{"compound": "F₂ on the Si(100)-(2×1):H surface, one H on every dimer atom", "system": "coverage 0.85 per nm², reacted: split into 2 × F (on Si), 1 F-F bond opened", "method": "ωB97M-V//r2SCAN+rVV10", "remark": "not checked against measurements", "reactive adsorption energy from the gas (negative if exothermic) [eV]": -8.36}